DFT results

With SevenNet-l3i5 (machine-learned potential), we obtain for GaAl2B2N5 [R3m] (R3m order with 25% unlike pairs) an atomic volume of 9.0 Å³/atom.
Calculations on ordered In0.875Al0.125N [Pm] with r2SCAN meta-GGA yield an atomic volume of 14.9 Å³/atom.
Calculations on ordered Sc0.75In0.25N [R-3m] (+0.75% uniaxial strain along [1-100]) with WC yield an atomic volume of 11.7 Å³/atom.
Calculations on ordered Sn0.5Si1.5GeC [Amm2] with PET-OMat-S (machine-learned potential) yield an atomic volume of 16.9 Å³/atom.
With DFT (PBEsol), we obtain for SrZrPt2Bi2 [R3m] (+1.5% biaxial strain in the (0001) plane) an atomic volume of 25.5 Å³/atom.
With PBE+D3(BJ), we obtain for Li4SrSe2F2 [P4/mmm] an atomic volume of 20.9 Å³/atom.
Calculations on TaMoN2 [P63/mmc] (-0.75% biaxial strain in the (10-10) plane) with DFT (PBE) yield an atomic volume of 10.4 Å³/atom.
Calculations on SnSi6C7 [R3m] (at 2 GPa) with DFT (PBE) yield an atomic volume of 11.2 Å³/atom.